DFT results

1. Ir(111) with 3.9 Cl per nm² on its terrace, etch step *IrCl2 + *Cl → IrCl3(g) (the Ir is an adatom, and takes Cl from the terrace), 1.02 nm² cell: rev-vdW-DF2//r²SCAN+rVV10 (remark: not checked against measurements; the open-shell product is less sure) reaction energy to the separated products 4.26 eV, desorption energy of the gaseous reaction product 4.36 eV
2. underdense amorphous InGaZnO4 of density 5.24 g/cm³, Zn atom (bonded to 4 O; 2.69 Å from the defect) at interstitial H (charge +1; as a hydroxyl; nearest metals Ga at 2.4 Å, Zn at 2.7 Å, Zn at 2.9 Å, Zn at 2.9 Å and Ga at 3.1 Å): LAK on r²SCAN geometries (remark: such values missed their lab check; a learned potential made the glass) ⁶⁷Zn NQCC (C_Q) 30.9 MHz
3. bare molybdenum(110), reaction GaCl3 → GaCl2* + Cl* at a full inhibitor layer of butanethiol (bound by BuSH → C4H9S* + ½ H2; 5.9 per nm²), cell footprint 1.54 nm², gas pressure set to 10 Pa: transition-state theory on optB88-vdW//r²SCAN+rVV10 (remark: not checked against measurements; from a constrained structure, not a true saddle; other bonds change too; the inhibitors move aside, over an unknown barrier; the top may be a constrained point on the way into the layer; with estimated vibrations) log10(net TOF / s⁻¹) at 150 °C, without competing reactions -15.5, log10(net TOF / s⁻¹) at 250 °C, without competing reactions -12.6, log10(net TOF / s⁻¹) at 350 °C, without competing reactions -10.6
4. amorphous SiO2 with a surface F density of 4.1 nm⁻², (cyclopentadienyl)tris(dimethylamido)hafnium adsorbed, 1.45 nm² surface unit cell: transition-state theory on ωB97M-V//r²SCAN+rVV10 (remark: not checked against measurements; one patch of a glass that a learned potential made; the slab has a lower form) base-10 logarithm of the rate constant for desorption of the intact molecule in s⁻¹ at 150 °C 11.8
5. tetragonal SrAu2Sn2 in No. 129, relaxed using the r2SCAN functional: r²SCAN + Boltzmann transport with a constant mean free path (remark: this method missed its lab check) ordinary low-field Hall coefficient RH for B ∥ a at 295 K (negative for electrons) 5.05 ×10⁻¹⁰ m³/C, low-field ordinary Hall coefficient RH at 295 K for B ∥ c -1.68 ×10⁻¹⁰ m³/C, direction-averaged ordinary low-field Hall coefficient RH at 295 K (negative for electrons) 2.81 ×10⁻¹⁰ m³/C
6. CH3C(O)NC* → CH3CO* + CN* on Ru(0001): harmonic transition-state theory on r²SCAN+rVV10//rev-vdW-DF2 (remark: the same calculation in rev-vdW-DF2 missed its lab check on barriers) log10 k_fwd (s⁻¹) at 200 °C 4.2, log10 k_fwd (s⁻¹) at 300 °C 5.7, log10 k_fwd (s⁻¹) at 400 °C 6.8, lg(k_rev/s⁻¹) at 300 °C, site-normalised, unit coverages 4.2
7. S vacancy near the interface between amorphous HfO2 and monolayer WS2, HfO2 on top, 1.5 Å into the monolayer WS2 from interface 1, total charge +1, reaction: H in the S vacancy → the vacancy + H on a nearby anion: r²SCAN+rVV10 (remark: one path at one site in one model; not checked against measurements) forward reaction barrier 1.71 eV, activation energy of the reverse reaction 2.72 eV, energy of reaction (final minus initial state) -1.01 eV
8. c-indium sesquioxide, substitutional bismuth impurity at the indium site (Bi_In), lowest-energy structure taken separately for each charge: DD-r²SCAN (remark: not checked against measurements) relaxation volume ΔV_rel of the 0 charge state 9.4 Å^3, lower bound over defect orientations of the formation energy change per unit tensile biaxial strain in the (001) plane, defect charge 0 -113 meV/%, max. slope of formation energy vs. (001) biaxial tensile strain across orientational variants of the defect, charge 0 -101 meV/%, minimum ∂E_form/∂ε over orientations, uniaxial tension along [110] with lateral relaxation, charge state 0 -59 meV/%, strain derivative of the defect formation energy for uniaxial stress along [110] (tensile strain positive), charge state 0, maximum over defect orientations -10 meV/%
9. two-atom system of uncharged Zn and Ru in free space, spin treatment: unrestricted, state: lowest found: scalar-relativistic r²SCAN ⟨S^2⟩ at 2.2 Å separation 6.05, ⟨S^2⟩ at 2.4 Å separation 6.05
10. epsilon-titanium(II) oxide: RPBE//rev-vdW-DF2 (remark: not checked against measurements) formation enthalpy -2.35 eV atom⁻¹; vs observed: TiO (Fm-3m): formation enthalpy = -2.6864 eV/atom (298 K, nonstoichiometric compound)
11. CH3C(CH2)NCCHN(a) → CH3C(CH)NCCHN(a) + H(a) on CoAl(110)-Al/Co: harmonic transition-state theory on RPBE//rev-vdW-DF2 log10 k_fwd (s⁻¹) at 200 °C 11.3, log10 k_fwd (s⁻¹) at 300 °C 11.7, log10 k_fwd (s⁻¹) at 400 °C 12.0, lg(k_rev/s⁻¹) at 300 °C, site-normalised, unit coverages 6.6
12. single magnesium atom on free-standing graphene with a V2(555-777) defect, at its adsorption site: r²SCAN+rVV10 (remark: this method missed its lab check) vertical distance from the sheet midplane 1.87 Å
13. cubic aluminium antimonide (AlSb) in No. 216, 1/2[110](001) slip, glide plane in the 1.54 Å interlayer gap: PBEsol on r²SCAN geometries (remark: not checked against measurements) unstable stacking fault energy γ_usf with relaxation only normal to the slip plane 1461 mJ/m²
14. hexagonal LuOs2 in No. 194, relaxed using the r2SCAN functional: LAK (ρ₀λ)_a, constant mean free path 16.1 ×10⁻¹⁶ Ω m², ρ₀λ product along c (constant mean free path approximation) 6.53 ×10⁻¹⁶ Ω m², ρ×λ figure of merit (constant mean free path, from the isotropic average of the conductivity tensor) 10.8 ×10⁻¹⁶ Ω m²
15. polar orthorhombic (Pca21) Hf0.5Zr0.5O2 with Ge on 9.38% of the cation sites, stress-free, one quasi-random Zr15Hf14Ge3O64 cell, single domain, axis 1 the long one and 3 along the polarization as counted from fluorite: DFT (LDA) (remark: not checked against measurements) C44 78 GPa, C55 67 GPa, C66 111 GPa
16. beta-trisilicon tetranitride, substitutional chromium impurity at the silicon site (Cr_Si), total magnetic moment 1 μB for q = +1 and 2 μB for q = 0: hybrid DFT (HSE06) (remark: such values missed their lab check) luminescence band width at 0 K for capture of an electron by the defect with charge +1 0.61 eV
17. c-elemental silicon, cobalt-carbon pair (Co_i–C_Si), charge 0, spin 1/2, about C2v symmetry, nucleus: Si with 4 Si at 2.35 to 2.46 Å and 1 Co at 2.66 Å, 2.66 Å from the atom with the most spin, mean of 4 alike: PBEsol on HSE06 geometries (remark: rough, as it's sensitive to the k-mesh; the isotropic part lacks core polarization) ²⁹Si isotropic hf coupling (Axx + Ayy + Azz)/3 -9.58 MHz, silicon-29 dipolar hyperfine coupling constant (A∥ − A_iso)/2 1.67 MHz
18. a free-standing (110) film of 8 cation layers cut from monoclinic (P21/c) HfO2, at +3% biaxial strain, bare: r²SCAN+rVV10 (remark: not checked against measurements) average bond length in cation layer 1 from the surface (averaged over both surfaces) 2.078 Å, average bond length in cation layer 2 from the surface (averaged over both surfaces) 2.134 Å, average bond length in cation layer 3 from the surface (averaged over both surfaces) 2.129 Å, average bond length in cation layer 4 from the surface (averaged over both surfaces) 2.140 Å
19. atomic phosphorus adsorbed as a layer on Si-terminated tetragonal MoSi2(112), 1.24 nm² surface supercell: r²SCAN+rVV10//rev-vdW-DF2 (remark: not checked against measurements; the surface itself rearranges; may be far too high, as forms that rebuild the surface were set aside) mean reaction energy per adsorbate for forming the adlayer from PH3(g) and H2(g), at 14.5 nm⁻² -0.49 eV
20. Mo native oxide, modeled as a-MoO3 with 4.1 OH/nm², reaction Hf(NMe2)4 → Hf(NMe2)3* + NMe2* (Hf(NMe2)4 = tetrakis(dimethylamido)hafnium) at a full inhibitor layer of butanethiol (bound by BuSH + OH* → C4H9S* + H2O; 4.1 per nm²), less one molecule per cell,, 1.46 nm² surface unit cell: rev-vdW-DF2//r²SCAN+rVV10 (remark: not checked against measurements; in the adsorbed product the ligand only bridges to the surface; one patch of a glass that a learned potential made) reaction energy before product desorption, relative to the separated reactants -0.74 eV
21. the gas-phase reaction SiI3OCH3 → SiIOCH3 + I2: PBE0-D3(BJ) (remark: not checked against measurements) enthalpy change for the reaction at 298 K 284.0 kJ/mol, reaction entropy at 298 K and 1 bar 162 J/(mol K)
22. alpha-aluminium oxide, hydrogen-lanthanum pair (H_i–La_Al), defect charge of -1: DFT (r2SCAN) mean Bader charge per atom for 2 Al atoms lying 2.6 Å from the defect center 2.50 e, atoms-in-molecules (AIM) charge of one oxygen atom 2.8 Å from the defect's center -1.68 e, atoms-in-molecules (AIM) charge of one oxygen atom 3.2 Å from the defect's center -1.63 e, net Bader charge of one oxygen atom located 3.3 Å from the center of the defect, for the lower-valued of 2 kinds of site there -1.67 e, q_Bader(O) for one atom 3.3 Å from the defect center (higher of 2 distinct values at this distance) -1.59 e, atoms-in-molecules (AIM) charge of one aluminum atom 3.3 Å from the defect's center 2.50 e
23. the aqueous cleavage of the Y-O bond of Y(OH)F(H2O)-OY(OH)2(H2O) (a cluster model of Y2O3) by HF with H3O⁺, 3 further explicit waters, etchant at 1 mol/L, its parts already together, a path on which the metal first binds the new group: LC-ωPBE-D3(BJ)/SMD//B3LYP-D4 (remark: this method missed its lab check; includes the metal's uptake of water; the metal may hold too few waters; forms with a further bridge, which can be much lower, were left out) G(reactant complex) − G(separated reactants) at 25 °C -172.2 kJ/mol, Gibbs free energy of the first transition state (Y-F bond formation) relative to the separated reactants at 25 °C -166.8 kJ/mol, Gibbs free energy of the intermediate (bond intact, new non-water ligand on the metal) relative to the separated reactants at 25 °C -221.9 kJ/mol, ΔGPC relative to isolated reactants (T = 25 °C) -173.8 kJ/mol
24. 4H-SiC in P63mc, Cu on Si's site, 4H polytype, charge +1, spin 1, on the hexagonal site of Si, about C1 symmetry, nucleus: Si with 4 C at 1.88 to 1.89 Å, 1.88 Å from the atom with the most spin: PBEsol on HSE06 geometries Voronoi spin population of the atom 0.010 electrons